compound  space group  system  theory  remark  calculated bandgap energy [eV]  measured
Sr3In2O4Te2  R-3m  under 6 GPa  rVV10  -  0.00  -
HfZrSeO5  Pm  -1.5% uniaxial strain parallel to [010]  r2SCAN50  -  4.32  -
NaAlSe2  I-42d  -  HSEsol  -  3.51  -
CsAgO2  Pmmm  -  evGW@r2SCAN  -  3.09  -
C10H2F4O2S  P-1  under 2 GPa  HSE06+D3(BJ)  -  4.20  -
Re2VS4Se2  P3m1  -  optB88-vdW  -  0.00  -
CoAuCu4Sn6  P-3m1  under 20 GPa  HSE06  -  0.00  -
AgPbSeBr  P4/nmm  -  r2SCAN  -  0.00  -
Zr2CrTi2Mn  Cmcm  -  PBEsol  -  0.00  -
CaLaIr4As4  P4/mmm  +4.5% (001) biaxial strain, out-of-plane dimension fixed  HSE06  -  0.00  -
W3MoS7Se  -  sheet  GFN1-xTB (tight binding)  -  1.90  -
Ir2P3N  P21  -  HSE06  -  0.97  -
Y2NiZn3  Pmm2  -  rMS-RPBEl  -  0.00  -
Mg2Cd3AgCu2  C222  -  HSE06  -  0.00  -
Na4Au2I5Cl  C2/m  -  HSE12  -  2.31  -
Sn2Si4GeC  Pm  -  PBEsol  -  0.00  -
Y2TaN3O  Immm  under 15 GPa  N12-SX  -  1.18  -
O1-nickel(IV) oxide  -  +1.5% uniaxial strain parallel to [0001]  DD-r2SCANH  -  2.46  -
Cs2Cu2ZrTe4  P1  -  HSE06  -  0.94  -
Mn5SeTe4  I-4m2  AFM stacking of FM (110) layers  HSE06  -  2.64  -
TaNb6  I4/mmm  +0.8% biaxial strain parallel to (001)  r2SCAN+rVV10  -  0.00  -
TaTiSi4  P2/c  -0.75% biaxial strain parallel to (100)  HSE06  -  0.00  -
SnIn4S7  P-3m1  -  HSE06  -  0.46  -
bismuth oxytelluride  I4/mmm  -  r2SCAN  doubtful: the gap is so narrow that the bands may be crossed or inverted  0.13  -
Cd5Mg3S7Te  Cm  -  HSE06  -  2.38  -
Ca2CrO3I  P4/nmm  at the lattice parameters of Ca2CrO3Br  rVV10  -  0.77  -
Y6C2N  C2/m  -  vdW-DF3-opt2  -  0.00  -
C10H10Cl6IN2P  C2/m  -  r2SCAN+D4  -  2.27  -
MgPbS2  Pmc2_1  -  HSE06  -  2.72  -
CaAg2Si2  I4/mmm  -1.2% biaxial strain parallel to (100)  r2SCAN  -  0.00  -
Ca2MgHg4Ga3  P-4m2  at the lattice parameters of Ca2MgAu4Ga3  HSE12+SOC  -  0.00  -
trinickel silicide  Fm-3m  -  HSE06  -  0.00  Ni3Si (Pm-3m): band gap = 0 eV (metallic, no gap)